{"compound": "SiMe3Cl adsorbed on bare α-Al2O3(1-102)", "system": "coverage 0.82 per nm², intact", "method": "rev-vdW-DF2//r2SCAN+rVV10", "remark": "not checked against measurements; at best metastable, as a reacted form is lower in r2SCAN+rVV10", "adsorption energy, defined as E(adsorbate/surface) − E(surface) − E(free adsorbate) [eV]": -0.78}
{"compound": "HF* → F* + H* step on Si-terminated TaSi₂(101̄2) carrying a preadsorbed fluorine density of 19.6 per nm²", "system": "1.53 nm² cell", "method": "rev-vdW-DF2", "remark": "this method missed its lab check on clean surfaces' barriers; the layer has a lower arrangement that the search missed; the surface itself rearranges; counts from the reactant's rearranged layer; the top may be too high, as its layer is in a higher form than the reactant's; may include a further rebuilding of the surface; a lower path, on which other bonds change too, may exist", "apparent activation energy relative to the gas-phase reactant [eV]": 1.59}
{"compound": "polar orthorhombic (Pca21) ZrO2 with Eu on 6.25% of the cation sites and compensating vacancies on 1.56% of the O sites", "system": "stress-free, one quasi-random Zr30Eu2O63 cell", "method": "HSE06", "remark": "not checked against measurements", "unit-cell edge length a [Å]": 5.276, "lattice parameter b [Å]": 5.087, "lattice constant c [Å]": 5.125}
{"compound": "hydroxylated hexagonal La₂O₃(0001) with a surface OH concentration of 10.0 × 10¹⁴ cm⁻²", "system": "surface O atom (bonded to 3 La, and to Zr of the adsorbate; 0.9 Å below the adsorbate-free surface's top heavy atom) beside the adsorbed product of the step O-H* + ZrCl4 → O-ZrCl3* + HCl, coverage 0.83 per nm²", "method": "HSE06 ΔSCF on r2SCAN+rVV10 geometries", "remark": "its lab check passed, but had no case like this; one of several forms of this termination; the surface is metastable, as it has a lower form; the substrate's O line converged slowly; the product may have lower forms; a little less sure, as it converged slowly", "ΔEB(O 1s) relative to the substrate line [eV]": 1.13}
{"compound": "3-atom Mg cluster on Si(100)-(2×1):H with one H on each dimer atom", "system": "unreacted with the surface", "method": "GGA-PBEsol", "remark": "the same calculation in r2SCAN+rVV10 missed its lab check", "total energy difference, heaped or upright configuration minus flat-lying configuration [eV]": 0.22}
{"compound": "a-InGaZnO (In:Ga:Zn = 2:1:3)", "system": "O atom (bonded to 2 In, 1 Ga and 1 Zn; 3.54 Å from the defect) at interstitial H (charge -1; as H on metal; nearest metals Zn at 1.7 Å, In at 1.9 Å, Zn at 2.9 Å, Zn at 3.4 Å and Ga at 3.5 Å)", "method": "LAK on r2SCAN geometries", "remark": "such values missed their lab check; a learned potential made the glass; usually not the lowest form at this charge; includes a lasting rearrangement of the glass", "¹⁷O NMR quadrupolar coupling parameter C_Q [MHz]": -1.56}
{"compound": "bare (0001) face of beta-Si₃N₄", "system": "N atom (in C6H14NSi; bonded to 2 C and Si) of reacted SiH3(NiPr2) (split into C6H14NSi (on N and Si), H (on Si) and 2 × H (on N)), coverage 0.67 per nm²", "method": "HSE06 ΔSCF on r2SCAN+rVV10 geometries", "remark": "its lab check passed, but had no case like this; the surface is metastable, as it has a lower form; other products may be lower", "N 1s core ionization energy (relative to the vacuum level of the surface with no adsorbate, calibrated using one experimental peak) [eV]": 403.45, "ΔEB(N 1s) relative to the substrate line [eV]": 0.80}
{"compound": "methylated silica glass (SiCOH) with equal numbers of methyl groups and Si atoms (simulation cell Si₂₂C₂₂O₃₃H₆₆)", "system": "reaction Si-O + CH3OH → Si-OCH3 + H-O of one molecule with one Si-O bond, at one 1.62 Å bond picked as typical, with the attacked Si bonded to 3 O and 1 C, and the leaving O to 2 Si at an angle of 132° to the bond", "method": "PBE0-D3(BJ) on r2SCAN+rVV10 geometries", "remark": "the same calculation in r2SCAN+rVV10 missed its lab check on reaction energies; the glass is a bond-switching model", "energy of reaction from the separated gas molecule and glass, negative when energetically favored [eV]": 0.38}
{"compound": "cubic gallium arsenide", "system": "rhodium incorporated on the gallium sublattice (RhGa), net spin 1 μB at charge +1 and 2 μB at charge 0", "method": "r2SCAN + one-dimensional multiphonon theory with HSE06 coupling", "remark": "the spin is unsure; from an extrapolated curve; such values missed their lab check badly, and real capture can be far faster", "direct NMP hole capture cross section, 300 K, charge state 0 [cm²]": 8.7e-16}
{"compound": "Si(CH₂NH₂)(OH)₂-OSiH₃ + HF + H₃O⁺ Si-O bond-cleavage step in water, on a cluster model of a low-κ film or silane monolayer", "system": "3 further explicit waters, etchant at 1 mol/L, its parts already together, associative path", "method": "r2SCAN-D4/SMD//B3LYP-D4", "remark": "this method missed its lab check; the change with temperature is unreliable", "log10 k (Eyring, per bond, k in s⁻¹, 80 °C, 1 M preassociated etchant)": 9.4}
{"compound": "RhCl3 adsorbed on Si-terminated MnP-type RhSi(011) (axes b < a < c) precovered with 12.6 Si per nm²", "system": "1.58 nm² cell", "method": "rev-vdW-DF2", "remark": "this method missed its lab check on clean surfaces; the surface itself rearranges; the layer rearranges into a higher form than its reference, and a lower one may exist; it may split as it lands; the search may have missed a lower arrangement of the layer", "energy of adsorption (negative = exothermic) [eV]": -6.04}
{"compound": "amorphous In-Zn oxide (In:Zn = 1:3)", "system": "Zn atom (bonded to 5 O; 3.67 Å from the defect) at interstitial H (charge -1; as H on metal; nearest metals Zn at 1.6 Å, Zn at 1.9 Å, In at 2.2 Å, Zn at 3.0 Å and Zn at 3.1 Å)", "method": "r²SCAN", "remark": "not checked against measurements; a learned potential made the glass; usually not the lowest form at this charge; without the cell's charged background, about 0.2 eV higher per unit of positive charge; with the core hole its sign may differ", "initial-state chemical shift of the Zn 1s binding energy from its mean in the defect-free film [eV]": 0.01, "initial-state Zn 1s core-level shift (CLS) from the same atom's binding energy in the pristine structure [eV]": -0.07}
{"compound": "interstitial fluorine in amorphous indium gallium oxide (In:Ga = 3:1)", "system": "at a site where it rests at charge -1 as a fluoride ion, with F bonded to In at 2.06 Å, In at 2.17 Å, Fermi level at the conduction band minimum, against ½F2", "method": "HSE06", "remark": "a learned potential made the glass; not checked against measurements; one site in one model; includes a lasting rearrangement of the glass", "formation energy in charge state -1 [eV]": -2.88}
{"compound": "orthorhombic Hf0.5Zr0.5O2 between TiN(111) electrodes", "system": "Hf atom (bonded to 1 H at 2.00 Å and 6 O at 2.06 to 2.48 Å; bonded to the added H; 2.7 Å into the orthorhombic Hf0.5Zr0.5O2 from the electrode's outer plane that the polarization points away from) at interstitial H (1.8 Å into the orthorhombic Hf0.5Zr0.5O2 from the electrode's outer plane that the polarization points away from) in a stack", "method": "PBEsol ΔSCF on r2SCAN geometries", "remark": "atoms' shifts narrowly missed their lab check; one small model of the interface; the stack's own moments are left out; without the defect, a final state screened by an electron from the metal, up to 1 eV under the poorly screened one; a final state screened by an electron from the metal, up to 1 eV under the poorly screened one; the frozen core made Hf's shifts 21% too large in test molecules", "ΔBE (Hf 4f, same atom, with defect minus without) [eV]": 0.01, "Hf 4f ΔBE, initial-state part (with defect minus without, same atom) [eV]": -0.15, "Hf 4f ΔBE, final-state part (with defect minus without, same atom) [eV]": 0.16}
{"compound": "gaseous CoH(iPr-amd)", "system": "name: (N,N'-diisopropylacetamidinato)hydridocobalt", "method": "ωB97M-V//ωB97X-D3(BJ)", "remark": "a ground state's spin is unsure; not a one-electron transition, so may not be a spectrum's first strong band", "cation relaxation energy (E_relaxed − E_neutral geometry) [eV]": -0.21}
{"compound": "In-Zn-O in the amorphous phase (In:Zn at. ratio 1:1)", "system": "O atom (bonded to 3 In and 1 Zn; 3.25 Å from the defect) at interstitial H (charge -1; as a hydroxyl; nearest metals In at 2.6 Å, Zn at 2.6 Å, In at 2.6 Å, In at 2.9 Å and Zn at 2.9 Å)", "method": "r²SCAN", "remark": "not checked against measurements; a learned potential made the glass; metals trap two of the electrons, and in HSE06 such forms are almost never as stable as charge +1; includes a lasting rearrangement of the glass; without the cell's charged background, about 0.2 eV higher per unit of positive charge; with the core hole its sign may differ", "initial-state chemical shift of the O 1s binding energy from its mean in the defect-free film [eV]": -0.22, "initial-state O 1s core-level shift (CLS) from the same atom's binding energy in the pristine structure [eV]": 0.05}
{"compound": "fcc gold", "system": "substitutional beryllium atom (BeAu)", "method": "GGA-PBEsol", "remark": "this method missed its lab check", "relaxation volume ΔV_rel [Å^3]": -5.1, "slope of the defect formation energy versus biaxial strain in the (111) plane (tensile positive) [meV/%]": 34, "strain derivative of the defect formation energy for uniaxial stress along [100] (tensile strain positive), minimum over defect orientations [meV/%]": -5, "strain derivative of the defect formation energy for uniaxial stress along [100] (tensile strain positive), maximum over defect orientations [meV/%]": 9}
{"compound": "Mg impurity at the coincidence interface of (111)-oriented Cu and (110)-oriented W", "system": "one solute atom per 1.11 nm², matched at 10:8 surface cells, rotated by 5.3°, W strained by -0.3% and -2.3%", "method": "RPBE", "remark": "the same calculation in r2SCAN missed its lab check; an idealized interface, with no sites tried inside the W; the conductor would break within itself first", "Rice-Wang embrittlement energy per solute atom, signed negative for embrittlers and positive for cohesion enhancers, solute ending up on the Cu fracture surface [eV]": -0.21}
{"compound": "In-Ga-O in the amorphous phase (In:Ga at. ratio 1:2)", "system": "In atom (bonded to 7 O; 3.54 Å from the defect) at an O vacancy holding one H (charge -1; as H on metal; the missing O was bonded to 2 Ga; nearest metals Ga at 1.4 Å, Ga at 1.7 Å, Ga at 2.6 Å, In at 2.9 Å and In at 3.5 Å)", "method": "r²SCAN", "remark": "not checked against measurements; a learned potential made the glass; metals trap two of the electrons, and in HSE06 such forms are almost never as stable as charge +1; without the cell's charged background, about 0.2 eV higher per unit of positive charge; with the core hole its sign may differ", "initial-state chemical shift of the In 1s binding energy from its mean in the defect-free film [eV]": -0.25, "initial-state In 1s core-level shift (CLS) from the same atom's binding energy in the pristine structure [eV]": -0.14}
{"compound": "monoclinic HfO₂, space group P21/c, with Ce substituted on 6.25% of the cation sublattice", "system": "clamped to the polar phase's (001) plane at +1% biaxial strain, in its own lowest orientation, one quasi-random Hf30Ce2O64 cell", "method": "GGA-PBEsol", "remark": "not checked against measurements", "energy referenced to the polar Pca21 film [meV per formula unit]": -43.4}
{"compound": "amorphous In-Zn oxide (In:Zn = 1:2)", "system": "In atom (neighbours O at 2.08, 2.14, 2.15 and 2.18 Å; H at 1.87 Å; nearest metal In at 3.10 Å; 1.87 Å from the defect) at an O vacancy holding two H (charge 0; as two H on metals; the missing O was bonded to 2 In and 2 Zn; nearest metals In at 2.1 Å, Zn at 2.2 Å, Zn at 2.4 Å, In at 2.8 Å and Zn at 3.0 Å)", "method": "r²SCAN", "remark": "such values missed their lab check, which had only other elements; a learned potential made the glass; includes a lasting rearrangement of the glass", "¹¹⁵In nuclear quadrupole coupling constant (C_Q) [MHz]": 262, "electric field gradient asymmetry parameter": 0.21}
{"compound": "Ta2N", "space_group": "P-31m", "system": "Br trapped at a vacancy of Ta, Br next to 7 Ta and 4 N", "method": "RPBE on rescaled r2SCAN geometries", "remark": "not checked against measurements; the lowest interstitial has a host atom off its site, which may take a high barrier to reach; in the undisturbed crystal it would dissolve less, bind to vacancies more strongly and perhaps move faster; the small cell strains the interstitial, raising its energy", "vacancy trapping energy of interstitial bromine neglecting zero-point energy (positive when trapping is favorable) [eV]": 5.60, "trapping energy of interstitial bromine at the vacancy (positive if trapping is favourable, including r2SCAN zero-point energy) [eV]": 5.61}
{"compound": "amorphous Ga-Zn oxide (Ga:Zn = 1:1)", "system": "O atom (bonded to 2 Ga; 2.82 Å from the defect) at interstitial H (charge -1; as H on metal; nearest metals Zn at 1.6 Å, Zn at 1.8 Å, Ga at 3.1 Å, Ga at 3.1 Å and Zn at 3.3 Å)", "method": "r²SCAN", "remark": "such values missed their lab check; a learned potential made the glass; usually not the lowest form at this charge", "¹⁷O NMR quadrupolar coupling parameter C_Q [MHz]": -6.42, "electric field gradient asymmetry parameter": 0.55}
{"compound": "aminated monoclinic HfO₂(001) bearing 3.8 μ-NH₂ and 3.8 μ-OH per nm²", "system": "band of the scissor of NH2 bonded to two Hf (2 modes per cell) at the reacting site before the step N-H* + MoO2Cl2 → N-MoO2Cl* + HCl, 1.1 nm² cell", "method": "r2SCAN+rVV10", "remark": "not checked against measurements", "IR intensity per cell with the field normal to the surface [km/mol]": 44}
{"compound": "m-zirconia", "system": "complex of gallium incorporated on the zirconium sublattice and lanthanum incorporated on the zirconium sublattice (GaZr–LaZr), charge -1, spin 1/2, about C1 symmetry, nucleus: O with 1 O at 2.12 Å and 3 Zr at 2.14 to 2.18 Å, with the most spin", "method": "HSE06", "remark": "this charge is never the stable one", "smallest-magnitude principal value of the ¹⁷O hyperfine tensor [MHz]": 9.09, "¹⁷O HFC principal value Aii (second largest in magnitude) [MHz]": 9.46, "¹⁷O principal hyperfine coupling constant (largest in magnitude) [MHz]": -238, "core-polarization contribution to the ¹⁷O isotropic hyperfine coupling constant [MHz]": 70.9}
{"compound": "wurtzite aluminum nitride", "space_group": "P6₃mc", "system": "antimony incorporated on the nitrogen sublattice (SbN), charge +1, spin 1/2, about C3v symmetry, nucleus: Al with 4 N at 1.85 to 1.95 Å and 1 Al at 2.61 Å, 4.73 Å from the atom with the most spin, mean of 3 alike", "method": "DD-PBE0 on HSE06 geometries", "net unpaired spin inside the atomic Voronoi polyhedron [electrons]": 0.007}
{"compound": "Ga-Zn-O in the amorphous phase (Ga:Zn at. ratio 1:5)", "system": "Zn atom (bonded to 4 O; 3.97 Å from the defect) at an O vacancy holding one H (charge -1; as H on metal; the missing O was bonded to 2 Ga and 1 Zn; nearest metals Ga at 1.4 Å, Ga at 1.6 Å, Zn at 1.7 Å, Zn at 3.2 Å and Zn at 3.3 Å)", "method": "r²SCAN", "remark": "not checked against measurements; a learned potential made the glass; it may ionize in a larger cell; metals trap two of the electrons, and in HSE06 such forms are almost never as stable as charge +1; without the cell's charged background, about 0.2 eV higher per unit of positive charge; with the core hole its sign may differ", "initial-state chemical shift of the Zn 1s binding energy from its mean in the defect-free film [eV]": -0.34, "initial-state Zn 1s core-level shift (CLS) from the same atom's binding energy in the pristine structure [eV]": -0.05}
{"compound": "gaseous In2(C5H9O2)2(C4H9)4 in the saturated vapor over solid In2(C5H9O2)2(C4H9)4 (C5H9O2 has SMILES [O-]CC1CCCO1, C4H9 has SMILES [CH2-]C(C)C)", "system": "molecular crystal, space group P-1, 1 formula unit per primitive cell, hypothetical packing copied from the Al analogue", "method": "PBE0-D4//rev-vdW-DF2", "remark": "the same calculation in rev-vdW-DF2 missed its lab check on differences between like compounds; melting and decomposition are ignored; this method overstates metal-organics' vapor pressures, on average over tenfold", "mole fraction at T(P_vap = 1 Torr)": 1}
{"compound": "V_Si with 4 H atoms added, near the interface of Si₃N₄ on Si(001)", "system": "1.2 Å into the Si from interface 1", "method": "HSE06", "remark": "one site in one model", "net spin magnetic moment in charge state +1 [Bohr magnetons]": 1, "largest Hirshfeld atomic magnetic moment, on Si, in charge state +1 [Bohr magnetons]": 0.47}
{"compound": "hydroxylated (111) surface of bixbyite-type In₂O₃, bearing 3.4 bridging OH groups per square nanometre", "system": "reaction OH* + tBuOH → OtBu* + H2O (surface group's replacement), 1.78 nm² cell", "method": "transition-state theory on r2SCAN+rVV10", "remark": "not checked against measurements; the barrier may be largely the molecule's release from another site; the product isn't quite the equation's; the products lie above the transition state", "log10 of the surface reaction rate constant in s⁻¹, starting from the adsorbed state, at 100 °C": 9.6, "log10 of the surface reaction rate constant in s⁻¹, starting from the adsorbed state, at 200 °C": 10.3, "log10 of the surface reaction rate constant in s⁻¹, starting from the adsorbed state, at 300 °C": 10.7, "log10 of the surface reaction rate constant in s⁻¹, starting from the adsorbed state, at 400 °C": 11.0}
{"compound": "In-Zn-O in the amorphous phase (In:Zn at. ratio 2:1)", "system": "In atom (with a share of the trapped electrons; neighbours O at 2.16, 2.17 and 2.19 Å; H at 1.91 Å; nearest metal In at 2.91 Å; 1.56 Å from the defect) at an O vacancy with one H 2.5 Å away (charge -1; as H on metal; the missing O was bonded to 4 In; the metals nearest to the vacant site are In at 1.6 Å, In at 1.9 Å, In at 2.4 Å, In at 2.6 Å and Zn at 3.6 Å)", "method": "HSE06 ΔSCF on r2SCAN geometries", "remark": "not checked against measurements; a learned potential made the glass; it may ionize in a larger cell; metals trap two of the electrons, and in HSE06 such forms are almost never as stable as charge +1; without the cell's charged background, about 0.2 eV higher per unit of positive charge", "In 3d XPS binding energy shift vs. the mean over In atoms in the defect-free film [eV]": -0.44}
{"compound": "reaction Ni(tmeda)Cl2* → Ni(CH3N(CH3)CH2CHN(CH3)CH3)Cl2* + H* on Al/Ni-terminated NiAl(110) precovered with 21.9 Ni per nm²", "system": "1.64 nm² cell, tmeda: tetramethylethylenediamine", "method": "r2SCAN+rVV10//rev-vdW-DF2", "remark": "the same calculation in rev-vdW-DF2 missed its lab check on clean surfaces' barriers; may include the slab's own magnetism; the barrier may be too low, as DFT didn't follow the whole path; may be bound too weakly, as this method favours another spin", "apparent activation energy relative to the gas-phase reactant [eV]": -1.23, "TS energy shift, covered minus clean surface, gas-referenced [eV]": -2.06}